According to DFT-r2SCAN, Co3Fe5 (space group Pmmm) has a ρλ along the worst axis of 13.5 ×10⁻¹⁶ Ω m² and a transport spin polarization Pt of 90 %.

At the DFT-r2SCAN level, LaRh5SbP2 (space group P4/mmm) shows a ρλ along the worst axis of 29.2 ×10⁻¹⁶ Ω m².

According to DFT-r2SCAN, As2CaCo2 (space group I4/mmm) has a ρλ along the worst axis of 16.2 ×10⁻¹⁶ Ω m² and a transport spin polarization Pt of 40 %.

According to r2SCAN+U, K2Cu2IrO6 (space group R-3m) has a ρλ along the worst axis of 798 ×10⁻¹⁶ Ω m².

At the DFT-r2SCAN level, CoZr3 (space group Pnma) shows a ρλ along the worst axis of 22.2 ×10⁻¹⁶ Ω m².

At the DFT-r2SCAN level, Ni2GeSi (space group P21/m) shows a ρλ along the worst axis of 16.3 ×10⁻¹⁶ Ω m².

According to DFT-r2SCAN, B2C3Tb2 (space group Cmmm) has a ρλ along the worst axis of 31.6 ×10⁻¹⁶ Ω m².

At the DFT-r2SCAN level, Ca2PdPtZn (space group Imm2) shows a ρλ along the worst axis of 19.2 ×10⁻¹⁶ Ω m².

At the DFT-r2SCAN level, B2Mn3Sc (space group P6/mmm) shows a ρλ along the worst axis of 22.0 ×10⁻¹⁶ Ω m² and a transport spin polarization Pt of 44 %.

At the DFT-r2SCAN level, HfRh5P (space group P4/mmm) shows a ρλ along the worst axis of 12.7 ×10⁻¹⁶ Ω m².

According to r2SCAN+rVV10, BrI5Tl5 (space group C2/m) has a ρλ along the worst axis of 238 ×10⁻¹⁶ Ω m².

According to DFT-r2SCAN, Sr2FeCuSn4 (space group Amm2) has a ρλ along the worst axis of 80.5 ×10⁻¹⁶ Ω m².

At the DFT-r2SCAN level, Rh2ScSi3 (space group I4/mmm) shows a ρλ along the worst axis of 79.0 ×10⁻¹⁶ Ω m².

According to DFT-r2SCAN, La2NiSi2 (space group C2/m) has a ρλ along the worst axis of 73.8 ×10⁻¹⁶ Ω m².

According to DFT-r2SCAN, Hf2NbSn (space group P4/mmm) has a ρλ along the worst axis of 14.8 ×10⁻¹⁶ Ω m².

At the DFT-r2SCAN level, Sc2TiCo5B2 (space group P4/mbm) shows a ρλ along the worst axis of 110 ×10⁻¹⁶ Ω m² and a transport spin polarization Pt of 24 %.